Simulation summary

| Formula | Symmetry | System | Method | Remark | Result |
|---|---|---|---|---|---|
| manganese(II) fluorosulfate | P-3, no. 147 | neutral oxygen-site vacancy, 33-atom cell, from the pure elements | DFT-LDA | doubtful: it includes the strain energy of another functional's geometry | energy of formation 2.77 eV |
| LaCoPdP2 | - | (110) film, about 8 Å thick ({100} on the underlying tetragonal axes) | HISS | - | computed Eg 0.00 eV |